Calculated properties

At the r2SCAN+rVV10 level, Ba3Ag4Bi4 (#71) shows a R(450 nm) of 51 %, a R(550 nm) of 51 %, a R(633 nm) of 48 % and a R(650 nm) of 47 %.

At the DFT-r2SCAN level, Ba2GeN2 (Cmce) shows a number of 5p electrons per barium atom in filled states of 5.9, a band center ε_5p − EF of occupied Ba states of -13.07 eV, a number of 4s electrons per germanium atom in filled states of 1.4, a band center ε_4s − EF of occupied Ge states of -8.43 eV, a number of 4p electrons per germanium atom in filled states of 2.0 and a band center ε_4p − EF of occupied Ge states of -2.99 eV.

According to r2SCAN+U, rutile CoF2 has an energy separation to the next valence band of the same spin of 0.02 eV.

According to r2SCAN+U+rVV10, AlCrO2Cl2 (#25) has a total magnetic moment per atom of 0.00 μB/atom.

According to r2SCAN+rVV10, LaMg3Bi3 (#176) has a splitting of the top two valence bands of 0.35 eV.

According to r2SCAN shifted to the HSE06 gap + SOC, BiTaO4 (P-1) has a principal refractive index at 589 nm (25° from b) of 2.36, a 589 nm refractive index for polarization 11° off the c-axis of 2.42 and a refractive index for 589 nm light polarised at an angle of 14° to the a-axis of 2.46.

According to DFT-r2SCAN, MnNi3Pt12 (#123) has a DOS at the Fermi level of 1.21 per eV per atom.

At the r2SCAN+rVV10 level, NiCo2Se6 (#12) shows a number of 3d electrons per nickel atom in filled states of 8.6, a band center ε_3d − EF of occupied Ni states of -2.64 eV, a number of 3d electrons per cobalt atom in filled states of 7.7, a band center ε_3d − EF of occupied Co states of -1.68 eV, a number of 4p electrons per selenium atom in filled states of 4.3 and a band center ε_4p − EF of occupied Se states of -3.54 eV.

According to r2SCAN+rVV10, NpS4Cl4 (#12) has a calculated band gap of 0.00 eV.

At the r2SCAN+rVV10 level, Rb3NaAu2As2 (#6) shows a splitting of the top two valence bands of 0.46 eV.

At the DFT-r2SCAN level, MoRhIr4 (#65) shows an EFG tensor eigenvalue Vzz for Mo of 2.33 ×10²¹ V/m², an asymmetry parameter of the electric field gradient at Mo of 0.22, a Mo NQCC (absolute value) of 1.24 MHz, a maximum molybdenum nuclear quadrupole resonance (NQR) frequency of 0.368 MHz, an EFG tensor eigenvalue Vzz for Rh of -1.14 ×10²¹ V/m² and an asymmetry parameter of the electric field gradient at Rh of 0.69.

At the DFT-r2SCAN level, tinaksite (K2NaCa2TiSi7O19(OH)) shows a number of 3p electrons per silicon atom in filled states of 0.9, a barycentre of the filled part of the Si 3p band referenced to the valence band edge Ev of -4.43 eV, a number of 2p electrons per oxygen atom in filled states of 5.2 and a barycentre of the filled part of the O 2p band referenced to the valence band edge Ev of -2.50 eV.

At the DFT-r2SCAN level, UPt3 (#194) shows a uranium 6d density of states at the Fermi energy per eV per uranium atom of 0.21, a uranium 5f density of states at the Fermi energy per eV per uranium atom of 2.78 and a platinum 5d density of states at the Fermi energy per eV per platinum atom of 0.38.

According to DFT-r2SCAN, 193Ir Mössbauer spectroscopy of Ba3Lu2IrO9 (#164) has an Ir Mössbauer shift δ (w.r.t. Ir metal) of 0.83 mm/s.

According to DFT-r2SCAN, YCoAl4 (#51) has a volume-normalized absorption cross section of a small nanosphere in water (400–700 nm) of 11 μm²/μm³ and a volume-normalized absorption cross section of a small nanosphere in water (700–1350 nm) of 2.8 μm²/μm³.

According to DFT-r2SCAN, La4Rh2In5 (#10) has a CIELAB lightness L* of 79, a color coordinate a* of 1, a yellowness (b*) of 5 and a CIE 1976 a,b chroma of 5.